Computed values

r²SCAN predicts that an O atom (bonded to 2 In and 1 Zn; 3.03 Å from the defect) at interstitial H (charge -1; as a hydroxyl; nearest metals Ga at 2.4 Å, Zn at 2.5 Å, In at 3.1 Å, Ga at 3.4 Å and Zn at 3.6 Å) in amorphous InGaZnO4 of low density (5.53 g/cm³) (remark: not checked against measurements; a learned potential made the glass; metals trap two of the electrons, and in HSE06 such forms are almost never as stable as charge +1; includes a lasting rearrangement of the glass; without the cell's charged background, about 0.2 eV higher per unit of positive charge; with the core hole its sign may differ) has an O 1s binding energy shift in the initial-state approximation, relative to the O mean in the pristine film of -0.34 eV and an initial-state O 1s core-level shift (CLS) from the same atom's binding energy in the pristine structure of 0.40 eV.
r²SCAN gives an O atom (bonded to 3 Ga; 2.86 Å from the defect) at interstitial H (charge -1; as H on metal; nearest metals Ga at 1.5 Å, Ga at 2.9 Å, Ga at 2.9 Å, Ga at 3.0 Å and Ga at 3.0 Å) in non-crystalline Ga₂O₃ (remark: not checked against measurements; a learned potential made the glass; usually not the lowest form at this charge; includes a lasting rearrangement of the glass; without the cell's charged background, about 0.2 eV higher per unit of positive charge; with the core hole its sign may differ) an O 1s binding energy shift in the initial-state approximation, relative to the O mean in the pristine film of -0.22 eV and an initial-state O 1s core-level shift (CLS) from the same atom's binding energy in the pristine structure of 0.10 eV.
r²SCAN gives an O atom (bonded to 4 In; 2.94 Å from the defect) at an O vacancy (charge 0; the missing O was bonded to 2 In and 1 Ga; nearest metals In at 1.7 Å, In at 1.9 Å, Ga at 2.3 Å, In at 3.3 Å and In at 3.7 Å) in amorphous In-Ga-Zn oxide (In:Ga:Zn = 3:1:2) (remark: not checked against measurements; a learned potential made the glass; it may ionize in a larger cell; with the core hole its sign may differ) an O 1s binding energy shift in the initial-state approximation, relative to the O mean in the pristine film of -0.30 eV and an initial-state O 1s core-level shift (CLS) from the same atom's binding energy in the pristine structure of 0.00 eV.
r²SCAN predicts that an O atom (bonded to 2 In and 1 Ga; 2.65 Å from the defect) at an O vacancy holding two H (charge 0; as two H on metals; the missing O was bonded to 3 In and 1 Zn; nearest metals In at 2.0 Å, In at 2.2 Å, In at 2.3 Å, Zn at 3.1 Å and Ga at 3.6 Å) in amorphous indium gallium zinc oxide with an atomic ratio of In:Ga:Zn = 2:1:1 (remark: not checked against measurements; a learned potential made the glass; with the core hole its sign may differ) has an O 1s binding energy shift in the initial-state approximation, relative to the O mean in the pristine film of -0.05 eV and an initial-state O 1s core-level shift (CLS) from the same atom's binding energy in the pristine structure of 0.13 eV.
r²SCAN predicts that an O atom (bonded to 1 In and 2 Ga; to 2 In and 2 Ga without the defect; 2.85 Å from the defect) at interstitial H (charge -1; as a hydroxyl; nearest metals In at 2.6 Å, In at 2.7 Å, Ga at 2.9 Å, Ga at 3.0 Å and Ga at 3.2 Å) in amorphous In-Ga oxide (In:Ga = 1:2) (remark: not checked against measurements; a learned potential made the glass; metals trap two of the electrons, and in HSE06 such forms are almost never as stable as charge +1; includes a lasting rearrangement of the glass; without the cell's charged background, about 0.2 eV higher per unit of positive charge; with the core hole its sign may differ) has an O 1s binding energy shift in the initial-state approximation, relative to the O mean in the pristine film of -0.52 eV and an initial-state O 1s core-level shift (CLS) from the same atom's binding energy in the pristine structure of -0.64 eV.
r²SCAN gives an O atom (bonded to 3 In and 1 Ga; 3.42 Å from the defect) at an O vacancy (charge +2; the missing O was bonded to 2 In and 2 Zn; nearest metals Zn at 1.9 Å, In at 2.2 Å, In at 2.3 Å, Zn at 2.6 Å and Ga at 3.2 Å) in amorphous In-Ga-Zn oxide (In:Ga:Zn = 5:1:6) (remark: not checked against measurements; a learned potential made the glass; without the cell's charged background, about 0.2 eV higher per unit of positive charge; with the core hole its sign may differ) an O 1s binding energy shift in the initial-state approximation, relative to the O mean in the pristine film of 0.34 eV and an initial-state O 1s core-level shift (CLS) from the same atom's binding energy in the pristine structure of 0.04 eV.